DFT results

Cs2SnCl2I2 (space group I4/mmm), -0.8% biaxial strain in the (100) plane / LDA (remark: without LO-TO splitting) / maximum zone-center phonon frequency (no LO-TO splitting) 137 cm^-1
W2AlC (space group P63/mmc), (10-10) biaxial strain, ε = -0.75% / PET-MAD-S 1.6 (machine-learned potential) (remark: without LO-TO splitting) / maximum zone-center phonon frequency (no LO-TO splitting) 616 cm^-1